| Compound | Space group | Case | Theory | Remark | Result |
|---|---|---|---|---|---|
| kesterite Ag2ZnGeS4 | I-4 | Zn on Ge's site | DFT-HSE06 | - | (0/1+) donor level above the valence band 0.24 eV; (0/1+) donor level below the conduction band 1.92 eV; (1-/0) acceptor level above the valence band 0.51 eV; (1-/0) acceptor level below the conduction band 1.65 eV; (2-/1-) double acceptor level above the valence band 0.94 eV; (2-/1-) double acceptor level below the conduction band 1.22 eV |
| CaGe4O9 | C2 | Sb_Ge, on the 2a site, fractional coordinates 0, 0.69, 0 | DD-RSH-CAM | - | (1-/1+) transition level above the valence band 6.31 eV; (1-/1+) transition level below the conduction band 0.84 eV |
| MoO3 | Pna21 | interstitial Cu | DFT-HSE06 | further charges may be stable | (2+/3+) triple donor level above the valence band 0.97 eV; (2+/3+) triple donor level below the conduction band 2.11 eV; (1+/2+) double donor level above the valence band 2.67 eV; (1+/2+) double donor level below the conduction band 0.40 eV |
| In6TeO12 | R-3 | Sb_Te | r2SCAN with HSE06 band edges | - | (1-/0) acceptor level above the valence band 0.90 eV; (1-/0) acceptor level below the conduction band 1.97 eV |
| Zn4V2O9 | P21 | interstitial Zn | DFT-HSE06 | - | (1+/2+) double donor level above the valence band 2.43 eV; (1+/2+) double donor level below the conduction band 1.56 eV; (0/1+) donor level above the valence band 2.64 eV; (0/1+) donor level below the conduction band 1.35 eV |
| α-Al2O3 | R-3c | Cl_O–O_i center | DFT-HSE06 | at or just beyond a band edge in HSE06 | (3-/1-) transition level above the valence band 8.25 eV; (3-/1-) transition level below the conduction band -0.14 eV |
| HfO2 | Pca21 | Vac_Hf–Vac_O center | DFT-HSE06 | the host may rearrange around v_Hf–v_O(+1); the host may rearrange around v_Hf–v_O(0) | (0/1+) donor level above the valence band 1.44 eV; (0/1+) donor level below the conduction band 4.65 eV |
| Zn2AlO2N | Cmc21 | Mg on Al's site | r2SCAN with HSE06 band edges | further charges may be stable | (1-/0) acceptor level above the valence band 1.44 eV; (1-/0) acceptor level below the conduction band 1.87 eV |
| Sr3ZnPtO6 | R-3c | Pt_Zn | r2SCAN with HSE06 band edges | - | (1+/2+) double donor level above the valence band 0.54 eV; (1+/2+) double donor level below the conduction band 3.86 eV; (0/1+) donor level above the valence band 0.85 eV; (0/1+) donor level below the conduction band 3.54 eV; (1-/0) acceptor level above the valence band 3.31 eV; (1-/0) acceptor level below the conduction band 1.08 eV |
| diamond cubic Si | Fd-3m | Al on Si's site next to interstitial Fe | DFT-HSE06 | at or just beyond a band edge in HSE06 | (1-/0) acceptor level above the valence band 1.21 eV; (1-/0) acceptor level below the conduction band -0.07 eV |
| SiO2 | Cc | N_O, on the 4a site, fractional coordinates 0.44, 0.44, 0.02 | r2SCAN with HSE06 band edges | - | (0/1+) donor level above the valence band 1.27 eV; (0/1+) donor level below the conduction band 6.22 eV; (1-/0) acceptor level above the valence band 3.79 eV; (1-/0) acceptor level below the conduction band 3.71 eV |
| MgGa2GeN4 | I-42m | Mg on Ga's site | r2SCAN with HSE06 band edges | further charges may be stable | (1-/0) acceptor level above the valence band 0.60 eV; (1-/0) acceptor level below the conduction band 2.82 eV |